Relaxed structures from a DFT study of interstitial B at the Si core of the Lomer edge dislocation in SiC (F-43m)

They can include metastable forms and reference structures, such as a clean host or a free molecule. Learned potentials proposed many of the starting structures, and made any amorphous part.

The defect in the dipole's cell (BC280Si280, charge +1), relaxed in r2SCAN:
561
Lattice="15.3561 -15.482 -1.5404 15.3562 15.482 1.5401 0 0 12.3218" pbc="T T T"
Si 15.3 -13.825 0
C 13.909 -12.653 0
C 16.959 -12.73 0
Si 15.742 -9.396 0
Si 18.823 -9.447 0
Si 12.734 -9.315 0
Si 9.729 -9.203 0
C 20.434 -8.365 0
C 14.273 -8.26 0
C 17.313 -8.308 0
C 8.19 -8.188 0
C 11.269 -8.2 0
Si 6.652 -5.156 0
Si 9.726 -5.151 -0.001
Si 12.732 -5.062 -0.002
Si 15.735 -4.99 0
Si 18.826 -4.955 0
Si 21.967 -4.884 0
Si 25.117 -4.881 0
C 8.189 -4.162 -0.002
C 5.176 -4.059 0.002
C 11.193 -4.041 -0.003
C 14.168 -3.904 0.001
C 17.221 -3.865 0
C 20.343 -3.796 0
C 26.741 -3.794 0
C 23.541 -3.698 0
Si 7.031 -1.039 0.001
Si 9.334 -1.021 -0.001
Si 4.148 -0.698 0.004
Si 12.21 -0.673 0.001
Si 1.102 -0.595 0
Si 15.264 -0.585 0
Si 18.365 -0.518 0
Si 28.717 -0.521 0
Si 21.554 -0.366 0
Si 25.529 -0.367 0
C 15.052 -14.912 1.54
Si 14.065 -11.564 1.54
Si 17.111 -11.635 1.54
C 18.755 -10.567 1.541
C 15.658 -10.489 1.54
C 12.674 -10.37 1.54
Si 8.191 -7.177 1.54
Si 11.271 -7.179 1.54
Si 14.284 -7.19 1.54
Si 17.325 -7.196 1.54
Si 20.438 -7.212 1.541
Si 23.545 -7.21 1.538
C 6.645 -6.168 1.54
C 9.735 -6.165 1.54
C 12.774 -6.107 1.54
C 15.789 -6.083 1.54
C 18.871 -6.084 1.541
C 21.99 -6.043 1.54
Si 8.188 -3.164 1.54
Si 5.246 -3.02 1.54
Si 11.123 -3.004 1.54
Si 14.047 -2.82 1.54
Si 17.104 -2.762 1.54
Si 20.261 -2.67 1.54
Si 26.822 -2.67 1.54
Si 23.541 -2.54 1.54
C 6.765 -2.045 1.54
C 9.602 -2.031 1.54
C 3.915 -1.771 1.54
C 12.45 -1.752 1.54
C 15.473 -1.672 1.54
C 18.566 -1.615 1.54
C 28.517 -1.616 1.54
C 21.774 -1.483 1.54
C 25.309 -1.483 1.54
Si 6.22 1.431 1.54
Si 10.155 1.441 1.54
Si 3.03 1.589 1.54
Si 13.343 1.599 1.54
Si 16.429 1.661 1.54
Si 19.445 1.758 1.54
Si 27.641 1.757 1.54
Si 22.256 2.086 1.54
Si 24.832 2.086 1.54
C 8.195 2.404 1.54
C 4.77 2.648 1.54
C 11.608 2.66 1.54
C 14.774 2.759 1.54
C 17.823 2.831 1.54
C 20.704 3.05 1.54
C 26.384 3.05 1.54
C 23.544 3.324 1.54
Si 6.624 5.937 1.54
Si 9.763 5.949 1.54
Si 12.913 6.044 1.54
Si 15.991 6.087 1.54
Si 19 6.166 1.54
Si 22.006 6.278 1.54
C 8.189 7.103 1.54
C 11.305 7.131 1.54
C 14.422 7.178 1.54
C 17.459 7.22 1.54
C 20.466 7.28 1.54
Si 18.993 10.407 1.542
Si 12.907 10.534 1.541
Si 15.99 10.485 1.543
C 14.508 11.617 1.542
C 17.553 11.561 1.546
Si 15.289 -13.828 3.081
C 13.903 -12.652 3.08
C 16.947 -12.73 3.081
Si 15.741 -9.395 3.079
Si 18.825 -9.448 3.081
Si 12.734 -9.315 3.08
Si 9.729 -9.203 3.08
C 20.438 -8.368 3.084
C 14.273 -8.259 3.08
C 17.314 -8.308 3.081
C 8.19 -8.188 3.08
C 11.269 -8.2 3.08
Si 6.652 -5.156 3.08
Si 9.726 -5.152 3.081
Si 12.732 -5.062 3.082
Si 15.735 -4.99 3.08
Si 18.826 -4.954 3.081
Si 21.968 -4.884 3.08
Si 25.119 -4.881 3.079
C 8.189 -4.163 3.083
C 5.176 -4.06 3.079
C 11.193 -4.042 3.084
C 14.168 -3.904 3.08
C 17.221 -3.865 3.08
C 20.343 -3.797 3.08
C 26.742 -3.795 3.079
C 23.542 -3.698 3.08
Si 7.031 -1.039 3.079
Si 9.334 -1.021 3.082
Si 4.148 -0.698 3.077
Si 12.21 -0.673 3.08
Si 1.102 -0.595 3.08
Si 15.264 -0.585 3.08
Si 18.365 -0.518 3.08
Si 28.717 -0.521 3.08
Si 21.554 -0.366 3.08
Si 25.53 -0.367 3.08
C 5.875 0.365 3.076
C 10.487 0.387 3.083
C 2.779 0.503 3.08
C 13.589 0.517 3.08
C 16.675 0.575 3.08
C 19.768 0.672 3.08
C 27.317 0.671 3.08
C 22.726 1.069 3.08
C 24.36 1.069 3.08
Si 8.2 3.575 3.077
Si 4.897 3.755 3.079
Si 11.487 3.768 3.078
Si 14.623 3.853 3.08
Si 17.668 3.92 3.08
Si 20.614 4.102 3.08
Si 26.475 4.102 3.08
Si 23.545 4.289 3.08
C 6.599 4.768 3.084
C 9.792 4.787 3.08
C 12.984 4.926 3.08
C 16.077 4.996 3.08
C 19.06 5.112 3.08
C 22.017 5.274 3.08
C 25.074 5.274 3.08
Si 11.304 8.286 3.076
Si 14.409 8.289 3.079
Si 17.447 8.286 3.08
Si 20.464 8.299 3.08
C 9.743 9.443 3.08
C 12.866 9.408 3.078
C 15.941 9.394 3.08
C 18.955 9.364 3.08
Si 17.674 12.647 3.08
Si 14.622 12.717 3.08
C 16.253 13.803 3.08
C 15.028 -14.916 4.62
Si 14.06 -11.564 4.621
Si 17.1 -11.637 4.62
C 18.756 -10.568 4.622
C 15.654 -10.487 4.62
C 12.672 -10.369 4.62
Si 8.19 -7.177 4.621
Si 11.271 -7.18 4.621
Si 14.285 -7.191 4.621
Si 17.326 -7.195 4.621
Si 20.44 -7.212 4.621
Si 23.55 -7.207 4.619
C 6.644 -6.168 4.621
C 9.734 -6.166 4.621
C 12.775 -6.109 4.621
C 15.79 -6.083 4.621
C 18.872 -6.084 4.621
C 21.992 -6.043 4.621
Si 8.186 -3.163 4.624
Si 5.237 -3.024 4.618
Si 11.12 -2.998 4.626
Si 14.05 -2.822 4.619
Si 17.106 -2.763 4.62
Si 20.262 -2.67 4.62
Si 26.82 -2.671 4.62
Si 23.541 -2.54 4.62
C 6.761 -2.047 4.62
C 9.593 -2.018 4.634
C 3.885 -1.797 4.6
C 12.454 -1.755 4.619
C 15.476 -1.673 4.62
C 18.568 -1.615 4.62
C 28.511 -1.618 4.62
C 21.775 -1.483 4.62
C 25.307 -1.484 4.62
Si 6.139 1.393 4.628
Si 10.18 1.449 4.621
Si 3.002 1.577 4.622
Si 13.358 1.598 4.62
Si 16.436 1.66 4.621
Si 19.448 1.758 4.621
Si 27.637 1.756 4.621
Si 22.256 2.086 4.621
Si 24.831 2.086 4.621
C 8.254 2.422 4.641
C 4.745 2.644 4.622
C 11.629 2.664 4.621
C 14.784 2.76 4.621
C 17.828 2.831 4.621
C 20.706 3.051 4.621
C 26.382 3.051 4.621
C 23.544 3.324 4.621
Si 6.631 5.935 4.619
Si 9.786 5.976 4.602
Si 12.924 6.05 4.615
Si 15.997 6.089 4.619
Si 19.002 6.166 4.62
Si 22.007 6.279 4.62
C 8.196 7.105 4.621
C 11.319 7.143 4.613
C 14.429 7.182 4.618
C 17.463 7.221 4.62
C 20.467 7.281 4.62
Si 18.993 10.407 4.619
Si 12.906 10.533 4.618
Si 15.99 10.484 4.617
C 14.507 11.616 4.619
C 17.552 11.561 4.614
Si 4.071 -0.747 6.133
C 5.717 0.268 6.111
Si 8.308 3.675 6.084
C 9.849 4.837 6.144
Si 15.265 -13.83 6.161
C 13.888 -12.651 6.161
C 16.901 -12.729 6.161
Si 15.742 -9.395 6.161
Si 18.827 -9.447 6.161
Si 12.734 -9.315 6.161
Si 9.729 -9.203 6.161
C 20.442 -8.369 6.161
C 14.274 -8.26 6.161
C 17.315 -8.309 6.161
C 8.19 -8.187 6.161
C 11.269 -8.2 6.161
Si 6.648 -5.157 6.161
Si 9.725 -5.153 6.162
Si 12.733 -5.063 6.162
Si 15.736 -4.99 6.161
Si 18.826 -4.954 6.161
Si 21.968 -4.884 6.161
Si 25.119 -4.881 6.161
C 8.186 -4.165 6.162
C 5.171 -4.059 6.16
C 11.192 -4.043 6.163
C 14.168 -3.904 6.161
C 17.222 -3.865 6.161
C 20.344 -3.797 6.161
C 26.74 -3.796 6.16
C 23.542 -3.698 6.161
Si 6.988 -1.043 6.164
Si 9.334 -0.997 6.174
Si 12.233 -0.681 6.157
Si 1.073 -0.604 6.159
Si 15.275 -0.587 6.16
Si 18.37 -0.519 6.161
Si 28.705 -0.523 6.16
Si 21.555 -0.366 6.161
Si 25.526 -0.367 6.161
C 10.527 0.387 6.162
C 2.727 0.485 6.158
C 13.611 0.514 6.161
C 16.686 0.573 6.161
C 19.773 0.671 6.161
C 27.307 0.67 6.161
C 22.725 1.069 6.161
C 24.358 1.069 6.161
Si 4.88 3.735 6.163
Si 11.54 3.777 6.153
Si 14.644 3.854 6.16
Si 17.676 3.92 6.161
Si 20.617 4.103 6.161
Si 26.474 4.103 6.161
Si 23.545 4.289 6.161
C 6.627 4.749 6.176
C 13.011 4.94 6.157
C 16.089 5 6.16
C 19.066 5.114 6.16
C 22.019 5.275 6.161
C 25.073 5.275 6.161
Si 11.307 8.288 6.157
Si 14.412 8.291 6.159
Si 17.447 8.287 6.16
Si 20.463 8.3 6.16
C 9.745 9.443 6.16
C 12.868 9.409 6.159
C 15.943 9.397 6.159
C 18.955 9.365 6.16
Si 17.657 12.634 6.151
Si 14.615 12.714 6.159
C 16.241 13.796 6.158
C 15.028 -14.916 7.702
Si 14.06 -11.564 7.701
Si 17.1 -11.637 7.701
C 18.756 -10.568 7.7
C 15.655 -10.487 7.702
C 12.672 -10.369 7.702
Si 8.189 -7.177 7.701
Si 11.271 -7.18 7.701
Si 14.285 -7.191 7.701
Si 17.326 -7.195 7.701
Si 20.44 -7.212 7.7
Si 23.549 -7.207 7.703
C 6.642 -6.168 7.701
C 9.734 -6.167 7.701
C 12.775 -6.11 7.701
C 15.79 -6.083 7.701
C 18.872 -6.084 7.701
C 21.992 -6.043 7.701
Si 8.181 -3.165 7.701
Si 5.228 -3.026 7.701
Si 11.119 -2.999 7.701
Si 14.051 -2.823 7.701
Si 17.107 -2.763 7.701
Si 20.262 -2.67 7.701
Si 26.817 -2.671 7.701
Si 23.54 -2.54 7.701
C 6.752 -2.05 7.701
C 9.589 -2.021 7.701
C 3.88 -1.793 7.701
C 12.454 -1.755 7.701
C 15.477 -1.674 7.701
C 18.569 -1.616 7.701
C 28.506 -1.62 7.701
C 21.775 -1.483 7.701
C 25.305 -1.484 7.701
Si 5.791 1.213 7.701
Si 10.402 1.453 7.701
Si 2.925 1.568 7.701
Si 13.417 1.602 7.701
Si 16.456 1.661 7.701
B 7.614 1.824 7.701
Si 19.455 1.758 7.701
Si 27.628 1.756 7.701
Si 22.258 2.087 7.701
Si 24.828 2.086 7.701
C 4.621 2.627 7.701
C 8.768 2.589 7.701
C 11.759 2.68 7.701
C 14.827 2.763 7.701
C 17.842 2.832 7.701
C 20.71 3.052 7.701
C 26.377 3.052 7.701
C 23.544 3.325 7.701
Si 6.641 5.939 7.701
Si 9.791 5.982 7.701
Si 12.93 6.052 7.701
Si 16 6.09 7.701
Si 19.003 6.167 7.701
Si 22.007 6.279 7.701
C 8.202 7.108 7.701
C 11.323 7.144 7.701
C 14.433 7.184 7.701
C 17.464 7.223 7.701
C 20.467 7.281 7.701
Si 18.989 10.407 7.7
Si 12.905 10.532 7.701
Si 15.988 10.485 7.7
C 14.504 11.615 7.7
C 17.549 11.562 7.698
Si 15.289 -13.828 9.241
C 13.903 -12.652 9.242
C 16.947 -12.73 9.241
Si 15.741 -9.395 9.242
Si 18.825 -9.448 9.241
Si 12.734 -9.315 9.242
Si 9.729 -9.203 9.242
C 20.438 -8.368 9.237
C 14.273 -8.26 9.242
C 17.314 -8.308 9.241
C 8.189 -8.188 9.242
C 11.269 -8.2 9.242
Si 6.648 -5.157 9.242
Si 9.725 -5.153 9.241
Si 12.732 -5.062 9.241
Si 15.735 -4.99 9.242
Si 18.826 -4.954 9.241
Si 21.968 -4.884 9.242
Si 25.118 -4.881 9.243
C 8.185 -4.165 9.24
C 5.171 -4.059 9.243
C 11.192 -4.043 9.239
C 14.168 -3.904 9.242
C 17.222 -3.865 9.241
C 20.343 -3.797 9.241
C 26.74 -3.795 9.242
C 23.541 -3.698 9.242
Si 6.988 -1.043 9.238
Si 9.334 -0.997 9.228
Si 12.233 -0.681 9.245
Si 1.073 -0.603 9.243
Si 15.275 -0.587 9.243
Si 18.37 -0.519 9.242
Si 28.705 -0.523 9.242
Si 21.555 -0.366 9.242
Si 25.526 -0.367 9.241
C 10.527 0.388 9.24
C 2.727 0.485 9.245
C 13.611 0.514 9.242
C 16.686 0.573 9.242
C 19.773 0.671 9.242
C 27.307 0.67 9.242
C 22.725 1.069 9.241
C 24.358 1.069 9.241
Si 4.88 3.735 9.239
Si 11.54 3.777 9.25
Si 14.644 3.854 9.242
Si 17.676 3.92 9.241
Si 20.617 4.103 9.241
Si 26.474 4.103 9.241
Si 23.545 4.289 9.241
C 6.627 4.749 9.226
C 13.011 4.94 9.245
C 16.089 5 9.243
C 19.065 5.114 9.242
C 22.018 5.275 9.242
C 25.073 5.275 9.242
Si 11.307 8.288 9.245
Si 14.411 8.291 9.243
Si 17.447 8.287 9.242
Si 20.462 8.3 9.242
C 9.745 9.444 9.242
C 12.867 9.409 9.243
C 15.942 9.398 9.242
C 18.954 9.366 9.242
Si 17.652 12.635 9.242
Si 14.61 12.712 9.242
C 16.232 13.794 9.242
Si 4.071 -0.746 9.27
C 5.717 0.268 9.291
Si 8.308 3.675 9.319
C 9.849 4.837 9.258
C 15.052 -14.912 10.782
Si 14.066 -11.564 10.782
Si 17.112 -11.635 10.782
C 18.755 -10.567 10.781
C 15.658 -10.489 10.782
C 12.674 -10.37 10.782
Si 8.189 -7.177 10.782
Si 11.271 -7.18 10.782
Si 14.284 -7.191 10.782
Si 17.325 -7.196 10.782
Si 20.438 -7.212 10.781
Si 23.545 -7.21 10.784
C 6.643 -6.168 10.782
C 9.734 -6.166 10.781
C 12.775 -6.109 10.781
C 15.789 -6.083 10.782
C 18.871 -6.084 10.781
C 21.989 -6.043 10.782
Si 8.186 -3.163 10.778
Si 5.237 -3.024 10.785
Si 11.119 -2.998 10.777
Si 14.05 -2.822 10.783
Si 17.106 -2.763 10.782
Si 20.262 -2.67 10.782
Si 26.819 -2.67 10.782
Si 23.54 -2.54 10.782
C 6.761 -2.047 10.782
C 9.593 -2.018 10.768
C 3.886 -1.797 10.802
C 12.454 -1.755 10.784
C 15.476 -1.673 10.783
C 18.568 -1.616 10.782
C 28.511 -1.618 10.783
C 21.775 -1.483 10.782
C 25.307 -1.484 10.782
Si 6.139 1.393 10.774
Si 10.18 1.449 10.782
Si 3.002 1.577 10.78
Si 13.358 1.598 10.782
Si 16.436 1.66 10.782
Si 19.448 1.758 10.782
Si 27.637 1.756 10.781
Si 22.256 2.086 10.782
Si 24.83 2.086 10.781
C 8.254 2.423 10.761
C 4.745 2.644 10.78
C 11.629 2.664 10.782
C 14.784 2.76 10.782
C 17.828 2.832 10.782
C 20.706 3.051 10.782
C 26.382 3.051 10.782
C 23.544 3.324 10.782
Si 6.631 5.936 10.783
Si 9.786 5.976 10.801
Si 12.924 6.051 10.788
Si 15.996 6.089 10.783
Si 19.001 6.167 10.782
Si 22.006 6.279 10.782
C 8.196 7.105 10.782
C 11.319 7.144 10.79
C 14.43 7.183 10.785
C 17.462 7.222 10.783
C 20.466 7.281 10.782
Si 18.989 10.407 10.783
Si 12.904 10.532 10.784
Si 15.987 10.485 10.784
C 14.504 11.615 10.783
C 17.549 11.562 10.785
C 5.875 0.366 12.327
C 10.487 0.387 12.32
C 2.779 0.503 12.323
C 13.589 0.517 12.322
C 16.675 0.575 12.322
C 19.768 0.672 12.322
C 27.317 0.671 12.322
C 22.726 1.069 12.322
C 24.36 1.069 12.322
Si 8.2 3.575 12.326
Si 4.897 3.755 12.323
Si 11.487 3.768 12.324
Si 14.623 3.853 12.323
Si 17.668 3.92 12.322
Si 20.614 4.102 12.322
Si 26.475 4.102 12.322
Si 23.545 4.289 12.322
C 6.599 4.768 12.318
C 9.792 4.787 12.323
C 12.984 4.926 12.323
C 16.077 4.996 12.322
C 19.06 5.112 12.322
C 22.017 5.274 12.322
C 25.074 5.274 12.322
Si 11.304 8.287 12.327
Si 14.409 8.291 12.325
Si 17.446 8.287 12.323
Si 20.462 8.3 12.322
C 9.742 9.443 12.323
C 12.866 9.409 12.325
C 15.941 9.397 12.324
C 18.954 9.365 12.323
Si 17.658 12.635 12.332
Si 14.615 12.715 12.324
C 16.241 13.797 12.325
